Calculations on Ni₂FeGeO₆ (#1) with r2SCAN+U and HSE06 (remark: signs depend on the cell's orientation) yield a piezoelectric strain tensor component d31 of 0.2 pC/N, a piezoelectric strain tensor component d32 of 1.0 pC/N, a piezoelectric strain tensor component d33 of 0.4 pC/N, a piezoelectric strain tensor component d34 of -3.4 pC/N, a piezoelectric strain tensor component d35 of 1.1 pC/N and a piezoelectric strain tensor component d36 of -0.9 pC/N.